Calculated properties

Formula & Space group & Case & experimental value & Method & Remark & Result \\
\hline
SrSn$_{4}$Se$_{5}$ & Immm, orthorhombic & - & - & PET-OMAD-S (machine-learned potential) & - & volume 27.2 Å³ per atom \\
B2 CoGa & Pm-3m, cubic & -1% strain applied along the [001] axis & - & HSE06 hybrid DFT & - & lowest optical phonon at the zone centre (negative if imaginary) 241.9 cm⁻¹ \\
GeZr$_{3}$C$_{3}$Sn & Amm2, orthorhombic & constrained to the GeTa$_{3}$C$_{3}$Sn lattice & - & DFT (PBEsol) & - & density of states within about 0.2 eV of the Fermi level 0.318 states/eV per atom \\
W$_{6}$IrNi & Pm-3, cubic & - & - & DFT (PBEsol) & - & density of states within about 0.2 eV of the Fermi level 1.179 states/eV per atom \\
B2NP & I-42d & -1.2% biaxial strain in the (001) plane & - & DFT-LDA & - & computed band gap 2.22 eV \\
Zn$_{2}$GeSiAs$_{4}$ & I-4, tetragonal & - & - & HSE06 hybrid DFT & - & computed smallest direct gap 1.540 eV \\
Ga$_{6}$P$_{2}$As$_{3}$Sb & P-4m2, tetragonal & - & - & GFN1-xTB (tight binding) & without LO-TO splitting & highest zone-center phonon 319 cm⁻¹ \\
Mg4NiGa & I422 & - & - & PET-OMat-S (machine-learned potential) & without LO-TO splitting & highest zone-center phonon 282 cm⁻¹ \\
CsSnH$_{2}$Br & Cm, monoclinic & - & - & DFT-LDA & - & electron effective mass 0.43 electron masses \\
ordered AlAs$_{0.6}$Sb$_{0.4}$ & Imm2, orthorhombic & - & - & r2SCAN meta-GGA & - & volume 25.4 Å³ per atom \\
magnesium metasilicate & Ibam, orthorhombic & - & MgSiO3 (enstatite, Pbca): band gap 8.8 eV (300 K, normal-incidence specular reflectance) & WC & - & computed smallest direct gap 4.872 eV \\
Nb$_{5}$Ta$_{2}$ & R-3m, rhombohedral & - & - & PET-OMAD-S (machine-learned potential) & - & shear modulus (Hill average) 20.39 GPa; Young's modulus (Hill average) 58.60 GPa; elastic constant C11 180.1 GPa; elastic constant C12 140.6 GPa; elastic constant C13 142.2 GPa; elastic constant C33 177.3 GPa \\